Calculated properties

## monoclinic zirconia (P21/c, monoclinic), fluorine interstitial next to the hydrogen interstitial (F_i–H_i), charge +1, spin 1/2, about C1 symmetry, nucleus: Zr with 7 O at 2.06 to 2.27 Å, 3.06 Å from the atom with the most spin
PBEsol on HSE06 geometries results
remark: the isotropic part is numerically unsure by about 3 MHz; the isotropic part lacks core polarization
isotropic hyperfine parameter a for zirconium-91: 1.56 MHz